## MoReS4 (space group P-6m2)
PBE+D3(BJ) results
atomic volume: 17.0 Å³ per atom

## Zr3Ge3N8 (space group R3)
GGA-PBE results
atomic volume: 13.2 Å³ per atom

## Ti2PtPdSi2 (space group Pmn21), (100)-plane biaxial strain: +3%
r²SCAN results
atomic volume: 15.2 Å³ per atom

## KBiTi2O6 (space group P4/mmm)
MACE-MPA-0 (machine-learned potential) results
atomic volume: 12.1 Å³ per atom